{"compound": "rhombohedral Cu2 Ni1 Rh1", "space_group": "No. 166", "system": "(11-20) surface, t_film = 6.4 Å", "method": "GGA-PBEsol", "theoretical band gap [eV]": 0.00}
{"compound": "orthorhombic Au1 Pd2 Zr2", "space_group": "No. 63", "method": "GGA-PBEsol", "theoretical band gap [eV]": 0.00}
{"compound": "orthorhombic Nb3 Se8 V1", "space_group": "No. 44", "method": "HSE06+D3(BJ)", "theoretical band gap [eV]": 0.00}
{"compound": "orthorhombic Cl4 Fr3 K1", "space_group": "No. 65", "method": "LAK", "theoretical band gap [eV]": 4.50}
{"compound": "tetragonal Al2 Lu5 N1 Sc1", "space_group": "No. 107", "method": "HSE", "theoretical band gap [eV]": 0.00}
{"compound": "monoclinic La4 P1 Pd1 S2", "space_group": "No. 10", "method": "LAK", "theoretical band gap [eV]": 0.00}
{"compound": "tetragonal Al1 La1 Pt1 Si2", "space_group": "No. 107", "system": "(100) surface, t_film = 6.5 Å", "method": "HSE", "theoretical band gap [eV]": 0.00}
{"compound": "CoPt2Pd", "space_group": "P4/mmm", "system": "(110) surface, 7.6 Å film", "method": "HSE", "theoretical band gap [eV]": 0.00}
{"compound": "monoclinic Ir2 Sn3", "space_group": "No. 15", "system": "(110) surface, t_film = 10.3 Å", "method": "HSE12", "theoretical band gap [eV]": 0.00}
{"compound": "tetragonal Al1 Mn2 Si1", "space_group": "No. 139", "system": "(100) surface, t_film = 5.6 Å", "method": "HISS", "theoretical band gap [eV]": 0.00}
{"compound": "CdHg2SSe2", "space_group": "Cmc21", "system": "(100) surface, 6.4 Å film", "method": "r²SCAN", "theoretical band gap [eV]": 1.81}
{"compound": "As2 O8 Si1 Sr1", "system": "(100) film, ~12 Å thick, indexed on the ordered crystal's axes", "method": "GAM", "theoretical band gap [eV]": 0.00}